At the hybrid DFT (HSE06) level, an N atom (bonded to 3 Si at 1.74 to 1.82 Å; 3.5 Å from the defect's centre; 1.9 Å into the amorphous Si4O5N2 from the interface) at a Si dangling bond (backed by three Si, a centre of the Pb family) with P in place of the Si (charge 0; 0.9 Å into the Si from the interface) in a stack of Si4O5N2 on Si(001) (remark: one small model of the interface) shows an intrinsic-atomic-orbital (IAO) charge of N (ground state) of -1.11 e.